Relaxed structures from a DFT study of an In dangling bond (backed by two As and one O) near the interface of Al2O3 on In-terminated InAs(001)

They can include metastable forms and reference structures, such as a clean host or a free molecule. Learned potentials proposed many of the starting structures, and made any amorphous part.

A reaction's end (Al62As40H3In48O105, net moment 1 μB), relaxed in HSE06:
258
Lattice="12.2171 0 0 0 12.2171 0 -0.1269 -0.2775 28.9809" pbc="T T T"
In 3.24 5.42 0.026
O 10.105 10.01 0.012
In 2.711 0.19 0.338
In 6.19 2.825 0.387
In 6.324 8.709 0.461
In 11.943 9.12 0.495
In 9.103 11.879 0.587
In 9.019 6.208 0.863
As 1.375 4.169 1.478
As 4.445 7.305 1.62
As 4.461 1.489 1.85
As 1.493 10.588 1.806
As 10.744 1.256 1.89
As 7.419 10.523 2.009
As 7.564 4.453 2.097
As 10.77 7.51 2.197
In 3.03 8.945 3.211
In 2.891 3.002 3.326
In 0.133 5.765 3.299
In 9.228 2.83 3.381
In 5.892 6.008 3.438
In 5.922 12.108 3.425
In 9.073 9.059 3.485
In 0.03 12.04 3.467
As 1.542 7.428 4.827
As 1.51 1.407 4.935
As 7.571 1.372 4.875
As 4.437 4.424 4.94
As 10.712 4.394 4.889
As 7.523 7.481 4.922
As 4.457 10.476 4.872
As 10.651 10.552 4.967
In 6.037 2.893 6.407
In 9.102 5.923 6.363
In 12.176 8.923 6.382
In 6.03 9.023 6.444
In 2.989 12.034 6.423
In 12.159 2.871 6.467
In 2.986 5.981 6.494
In 9.075 12.068 6.452
As 4.524 1.344 7.939
As 7.57 4.425 7.92
As 10.613 7.428 7.922
As 1.446 10.503 7.915
As 10.593 1.379 7.975
As 1.442 4.42 7.982
As 4.551 7.486 7.993
As 7.546 10.546 7.984
In 12.124 12.025 9.439
In 2.977 2.865 9.461
In 9.059 2.912 9.49
In 6.06 5.917 9.507
In 12.081 5.891 9.507
In 9.084 8.965 9.451
In 3.023 9.054 9.458
In 6.032 12.082 9.533
As 1.49 7.451 10.866
As 1.41 1.354 10.98
As 4.519 4.347 10.996
As 7.585 7.446 11.023
As 10.61 10.507 10.956
As 7.537 1.434 11.053
As 10.565 4.369 11.093
As 4.476 10.589 11.053
In 2.945 5.908 12.414
In 0.024 8.988 12.375
In 6.019 8.985 12.503
In 9.093 12.062 12.467
In 2.935 -0.069 12.583
In 12.095 2.79 12.589
In 9.09 5.96 12.637
In 5.982 2.887 12.666
As 4.371 7.481 13.908
As 10.831 7.473 13.909
As 7.486 10.631 13.938
As 1.446 4.384 14.002
As 1.38 10.563 14.003
As 10.624 1.203 14.173
As 4.416 1.38 14.245
As 7.425 4.518 14.204
In 9.208 9.128 15.153
In 8.731 2.56 15.353
In 0.004 5.912 15.54
In 2.934 9.118 15.517
In 3.141 3.246 15.634
H 8.222 7.695 15.635
In 5.671 5.985 15.657
In 5.86 11.857 15.702
In 11.977 11.703 15.765
O 7.168 1.305 15.998
O 4.738 10.051 16.117
O 10.98 9.907 16.253
O 3.974 4.991 16.55
O 10.872 5.094 16.74
O 6.383 7.505 16.941
O 1.37 6.679 17.006
O 3.773 7.669 17.122
O 1.202 0.057 17.22
Al 5.161 8.729 17.216
O 8.317 9.768 17.267
O 2.331 2.587 17.44
O 8.91 2.644 17.393
O 1.74 9.59 17.451
Al 3.008 6.085 17.639
O 9.744 7.69 17.577
Al 7.955 8.034 17.582
O 11.421 1.641 17.713
Al 9.786 5.913 17.743
Al 7.223 1.323 17.764
O 8.142 5.3 17.821
Al 10.718 9.173 17.83
O 5.983 0.041 17.921
Al 0.881 1.631 18.012
Al 1.317 8.051 18.128
Al 1.865 11.105 18.35
O 8.632 0.428 18.413
Al 8.666 10.927 18.517
Al 8.175 3.737 18.552
O 5.721 9.595 18.6
Al 9.957 1.714 18.651
O 6.682 2.754 18.726
O 10.423 10.642 18.784
O 11.987 8.457 18.905
O 3.424 11.413 18.915
O 2.573 4.848 19.013
Al 5.099 11.199 18.99
Al 2.824 3.099 19.085
O 2.438 7.337 19.286
O 7.593 7.675 19.328
O 5.528 5.1 19.443
O 9.994 5.893 19.487
O 1.483 2.09 19.699
O 9.133 2.952 19.832
O 0.795 11.503 19.832
Al 6.379 6.483 19.893
O 8.037 10.21 19.948
O 4.197 2.63 20.128
Al 5.775 3.513 20.061
Al 11.212 11.488 20.113
O 10.625 0.909 20.247
O 11.509 3.446 20.227
Al 6.576 9.146 20.194
O 5.273 7.802 20.332
O 0.208 6.216 20.355
Al 11.115 5.06 20.533
Al 1.887 5.653 20.469
Al 3.564 7.877 20.535
Al 11.628 7.844 20.567
Al 9.037 6.653 20.803
O 5.567 10.768 20.759
O 9.891 8.182 20.957
Al 0.581 2.773 21.197
O 3.009 9.396 21.225
Al 1.61 -0.069 21.334
Al 10.077 2.336 21.264
O 7.455 6.084 21.256
Al 8.935 9.754 21.421
O 3.074 6.486 21.497
O 10.623 10.544 21.5
O 3.363 0.049 21.585
O 6.697 3.585 21.593
O 1.57 4.232 21.63
O 5.952 1.093 21.66
Al 4.232 1.632 21.668
O 10.109 5.571 21.883
O 7.357 8.83 21.933
Al 4.12 10.627 21.927
O 0.303 8.3 21.962
O 1.022 1.33 22.163
Al 6.618 11.744 22.227
O 8.302 11.205 22.32
O 8.822 1.729 22.405
O 0.887 10.928 22.391
Al 1.689 9.344 22.477
Al 7.092 2.176 22.618
O 11.298 2.765 22.551
Al 7.071 5.159 22.716
O 3.872 2.682 22.969
O 5.267 5.18 23.008
Al 4.005 6.41 22.967
Al 11.473 10.782 23.046
O 4.814 7.922 23.116
O 5.397 10.941 23.172
Al 1.397 4.62 23.397
Al 6.517 8.181 23.367
Al 9.013 0.2 23.458
O 10.892 0.197 23.514
O 8.488 4.426 23.539
O 0.041 5.687 23.497
Al -0.023 1.607 23.629
O 3.054 10.416 23.585
Al 10.326 5.249 23.66
O 7.187 0.596 23.796
Al 0.025 7.543 23.777
O 1.82 8.255 23.818
Al 4.806 3.742 23.93
O 2.798 5.586 24.046
O 7.214 6.656 23.962
O 6.378 2.878 24.196
O 11.561 9.425 24.15
O 1.004 3.173 24.307
O 10.414 6.951 24.269
Al 4.296 11.341 24.438
O 8.955 11.299 24.94
O 6.565 9.098 24.955
Al 2.704 9.207 25.04
O 4.523 0.717 25.06
Al 8.336 3.667 25.14
O 0.643 0.943 25.275
Al 6.496 1.303 25.338
O 10.057 4.23 25.356
Al 7.49 10.478 25.53
O 4.505 4.552 25.552
Al 3.393 5.969 25.714
Al 7.311 6.445 25.739
O 0.383 7.612 25.663
O 3.601 7.771 25.742
O 4.236 10.185 25.777
O 8.157 2.038 25.926
Al 1.216 2.555 25.938
Al 12.04 9.339 25.878
Al 10.528 7.003 26.001
O 1.49 10.199 25.986
O 7.22 4.676 26.119
Al 5.217 8.475 26.178
O 6.466 11.755 26.217
O 11.441 10.955 26.406
Al 0.728 11.816 26.423
O 8.791 7.06 26.496
Al 9.743 11.076 26.532
Al 4.066 1.434 26.611
O 5.886 6.93 26.588
O 2.719 2.41 26.717
O 5.633 2.272 26.755
Al 5.66 4.096 26.803
O 10.707 8.547 26.876
O 8.401 9.925 26.922
Al 10.731 4.164 27.037
O 11.488 5.803 26.959
O 0.116 3.249 27.102
O 2.31 5.723 27.077
Al 0.789 6.68 27.141
Al 5.121 11.018 27.112
H 9.009 5.766 27.456
Al 8.733 1.672 27.593
O 4.043 0.01 27.731
O 9.54 0.12 27.661
O 5.508 9.437 27.735
Al 9.114 8.575 27.789
O 10.083 2.712 27.938
O 0.988 0.366 28.017
O 9.341 5.048 28.037
O 4.908 4.247 28.395
O 0.935 7.714 28.486
In 11.915 2.014 28.784
H 7.343 3.866 28.783
O 7.587 1.245 28.861
O 8.054 7.661 28.94
